Simulation summary

At the r2SCAN+D3(BJ) level, substitutional Sb on the Sn site (Sb_Sn) (site 2 of 2) in trigonal TaSn₄Se₁₀ (P-3m1) (1 in every 12 substituted) shows a mean density of states in a window of roughly ±0.4 eV centred on E_F of 0.215 states/eV per atom.
At the GGA-PBEsol level, substitutional Te on the S site (Te_S) (site 1 of 3) in a sheet of Pt₂S₃Se (doped with 8.33% tellurium) (remark: doubtful) shows an ionization energy of 5.80 eV.
According to HSE12s, a 2D sheet of monoclinic PbMn₂I₆ (C2/m) (1-layer-thick film) has an ionization energy of 6.74 eV.
According to r²SCAN, the (11-20) surface plane of trigonal MnFePdNi (P3m1) (film 6.4 angstroms in thickness) has a total magnetic moment per atom of 2.00 μ_B/atom.
At the GGA-PBEsol level, the (010) surface plane of monoclinic Sc₃GeTe₂ (C2/c) (film 12.0 angstroms in thickness) shows a surface energy σ of 1.42 J/m^2.
At the r²SCAN level, the (001) surface plane of marrite (AgPbAsS₃) (film 3.6 angstroms in thickness) shows an ionization energy of 5.27 eV.
At the r2SCAN+SOC level, the (101) surface plane of tetragonal IrAuSn₄ (P4/mmm) (film 15.0 angstroms in thickness) shows a workfunction of 4.28 eV.
According to r²SCAN, the (100) surface plane of orthorhombic Ni₅Al₃ (Pbam) (film 4.9 angstroms in thickness) has a workfunction of 4.51 eV.
At the HSE03 level, Ti2VSe6 (C2/m) shows a total magnetic moment per atom of 0.17 μ_B/atom.
At the r²SCAN level, Cl substituting for Se (site 1 of 3) in MgCu2SiSe4 (Pmn21) (1 in 16) shows a total spin moment m_s of the cell of 1 μB and a max. atomic spin moment m_s of 0.282 μB.
At the r2SCAN+SOC level, tetragonal Ca₂InGaN₂ (P4mm) shows a mean density of states in a window of roughly ±0.4 eV centred on E_F of 0.098 states/eV per atom.
According to TM, Zr2Sb (I4/mmm) has a mean density of states in a window of roughly ±0.2 eV centred on E_F of 0.726 states/eV per atom.